First-principles data

Task: estimate the PBE0-D3(BJ)//ωB97X-D3(BJ) result for the reactant complex of the gas-phase reaction HfCpCl3 + Si(OOH)(OSiH3)3 → Hf(OOSi(OSiH3)3)CpCl2 + HCl (singlet; second reactant: a molecular model of a hydroperoxide; surface modeled: silica) (remark: not checked against measurements).
Answer: H(298 K) − ΣH(free reactants, 298 K) -52.4 kJ/mol

Task: estimate the HSE06 ΔSCF on r2SCAN+rVV10 geometries result for a C atom (in C3H10N, which has no bond to the surface; bonded to 3 H and N) of reacted HNEtMe (turned into C3H10N (with H from the slab, with no bond to the surface)) on (0001)-oriented crystalline SiO2 (α-quartz) with 9.7 geminal surface hydroxyls per nm² (at a coverage of 0.70/nm²) (remark: its lab check passed, but had no case like this; other products may be lower).
Answer: carbon 1s ionisation energy referred to the adsorbate-free surface's vacuum level after calibration against a single measured line 292.42 eV

Task: estimate the RPBE//rev-vdW-DF2 result for CH3CO* → CH3C* + O* on Cu(111) (remark: not checked against measurements).
Answer: energy of reaction with all species adsorbed separately 1.09 eV

Task: estimate the rev-vdW-DF2 result for the reaction CNH* → CN* + H* on Al-terminated RuAl(100) (remark: a much lower path may exist).
Answer: nitrogen-hydrogen distance in the activated complex (bond being broken) 1.46 Å, abs(ν_imag) at the TS, rigid slab 993 1/cm, q_Bader(ads) at the TS -1.67 e and ΔZPE‡ (forward) -0.18 eV